Crystal; Space group; System; Theory; Result
alpha-Ti; P63/mmc; -; PBEsol; "(ρλ)_ab 12.31 10⁻¹⁶ Ω m²; out-of-plane (c-axis) ρλ product 9.813 10⁻¹⁶ Ω m²"
tetragonal TaMo2; I4/mmm; lattice fixed to that of TaNi2; PBEsol; "(ρλ)_ab 5.114 10⁻¹⁶ Ω m²; out-of-plane (c-axis) ρλ product 4.729 10⁻¹⁶ Ω m²"
tetragonal TiTaMoAl; P4mm; -; PBEsol; "(ρλ)_ab 22.34 10⁻¹⁶ Ω m²; VRH Poisson's ratio 0.298; isotropic aggregate V_P 5.490 km s⁻¹; polycrystalline shear wave velocity 2.944 km s⁻¹; Debye temperature from elastic constants 388.0 K"
trigonal HfMoC; P3m1; -; r2SCAN; "(ρλ)_ab 29.69 10⁻¹⁶ Ω m²; out-of-plane (c-axis) ρλ product 38.72 10⁻¹⁶ Ω m²"
rock-salt ScS; Fm-3m; +3% biaxial strain in the (111) plane; PBE; "(ρλ)_ab 9.051 10⁻¹⁶ Ω m²; out-of-plane (c-axis) ρλ product 8.927 10⁻¹⁶ Ω m²"
hcp Mg; P6_3/mmc; under 8 GPa pressure; PBEsol; "(ρλ)_ab 9.847 10⁻¹⁶ Ω m²; out-of-plane (c-axis) ρλ product 9.138 10⁻¹⁶ Ω m²"
rhombohedral Ba2N; R-3m; +3% (0001) biaxial strain; PBEsol; "(ρλ)_ab 24.87 10⁻¹⁶ Ω m²; out-of-plane (c-axis) ρλ product 87.71 10⁻¹⁶ Ω m²; direction-averaged in-plane stress σ_ip (positive for tension) 1.776 GPa"
trigonal TaSiN2; P3m1; -; r2SCAN+D3(BJ)-ATM; "(ρλ)_ab 8.807 10⁻¹⁶ Ω m²; out-of-plane (c-axis) ρλ product 50.03 10⁻¹⁶ Ω m²"
kotulskite (PdTe); P6_3/mmc; -0.75% (0001) biaxial strain; PBEsol; "(ρλ)_ab 11.94 10⁻¹⁶ Ω m²; out-of-plane (c-axis) ρλ product 6.822 10⁻¹⁶ Ω m²; elastic strain energy 1.380 meV/atom; direction-averaged in-plane stress σ_ip (positive for tension) -1.356 GPa"
tetragonal RuAl2; P4/mmm; -; r2SCAN; "(ρλ)_ab 9.675 10⁻¹⁶ Ω m²; out-of-plane (c-axis) ρλ product 12.93 10⁻¹⁶ Ω m²"
Ru2CuNi; P3m1; -; r2SCAN; "(ρλ)_ab 6.732 10⁻¹⁶ Ω m²; out-of-plane (c-axis) ρλ product 8.741 10⁻¹⁶ Ω m²"
trigonal HfTaC2; P-3m1; -; r2SCAN; "(ρλ)_ab 13.55 10⁻¹⁶ Ω m²; out-of-plane (c-axis) ρλ product 12.06 10⁻¹⁶ Ω m²"
tetragonal TiWC; I-4m2; -; r2SCAN; "(ρλ)_ab 17.46 10⁻¹⁶ Ω m²; out-of-plane (c-axis) ρλ product 15.71 10⁻¹⁶ Ω m²; VRH Poisson's ratio 0.295; isotropic aggregate V_P 5.936 km s⁻¹; polycrystalline shear wave velocity 3.198 km s⁻¹; Debye temperature from elastic constants 453.8 K"
trigonal TaAlN2; P3m1; -; r2SCAN+D3(BJ)-ATM; "(ρλ)_ab 16.42 10⁻¹⁶ Ω m²; out-of-plane (c-axis) ρλ product 10.71 10⁻¹⁶ Ω m²"
trigonal Sc2C; P-3m1; -; r2SCAN; "(ρλ)_ab 14.99 10⁻¹⁶ Ω m²; out-of-plane (c-axis) ρλ product 39.67 10⁻¹⁶ Ω m²"
tetragonal HfZrBSi; P4/mmm; -; PBEsol; "(ρλ)_ab 11.61 10⁻¹⁶ Ω m²; out-of-plane (c-axis) ρλ product 11.64 10⁻¹⁶ Ω m²; VRH Poisson's ratio 0.282; isotropic aggregate V_P 5.543 km s⁻¹; polycrystalline shear wave velocity 3.053 km s⁻¹; Debye temperature from elastic constants 398.3 K"
hexagonal ScC2; P6/mmm; -; r2SCAN; "(ρλ)_ab 8.053 10⁻¹⁶ Ω m²; out-of-plane (c-axis) ρλ product 5.755 10⁻¹⁶ Ω m²"
NaTl-type LiAl; -; -1% (001) biaxial strain; PBEsol; "(ρλ)_ab 35.29 10⁻¹⁶ Ω m²; out-of-plane (c-axis) ρλ product 27.33 10⁻¹⁶ Ω m²; elastic strain energy 0.524 meV/atom; direction-averaged in-plane stress σ_ip (positive for tension) -0.644 GPa"
NiAs-type SnCu; -; -1.2% (0001) biaxial strain; r2SCAN; "(ρλ)_ab 8.614 10⁻¹⁶ Ω m²; out-of-plane (c-axis) ρλ product 10.67 10⁻¹⁶ Ω m²; elastic strain energy 3.446 meV/atom; direction-averaged in-plane stress σ_ip (positive for tension) -2.357 GPa"
tetragonal ZrGa3; I4/mmm; lattice fixed to that of TiGa3; r2SCAN; "(ρλ)_ab 14.30 10⁻¹⁶ Ω m²; out-of-plane (c-axis) ρλ product 15.28 10⁻¹⁶ Ω m²"
TaMoN2; P-6m2; -; r2SCAN; "(ρλ)_ab 9.075 10⁻¹⁶ Ω m²; out-of-plane (c-axis) ρλ product 8.341 10⁻¹⁶ Ω m²"
beta-brass (CuZn); -; +2% (111) biaxial strain; r2SCAN; "(ρλ)_ab 7.225 10⁻¹⁶ Ω m²; out-of-plane (c-axis) ρλ product 7.111 10⁻¹⁶ Ω m²; elastic strain energy 8.217 meV/atom; direction-averaged in-plane stress σ_ip (positive for tension) 5.231 GPa"
trigonal Hf2TiC2N; P3m1; -; PBEsol; "(ρλ)_ab 12.42 10⁻¹⁶ Ω m²; out-of-plane (c-axis) ρλ product 19.68 10⁻¹⁶ Ω m²; VRH Poisson's ratio 0.198; isotropic aggregate V_P 6.912 km s⁻¹; polycrystalline shear wave velocity 4.239 km s⁻¹; Debye temperature from elastic constants 621.6 K"
trigonal Nb2C; P-3m1; under 12 GPa pressure; r2SCAN; "(ρλ)_ab 23.68 10⁻¹⁶ Ω m²; out-of-plane (c-axis) ρλ product 21.11 10⁻¹⁶ Ω m²"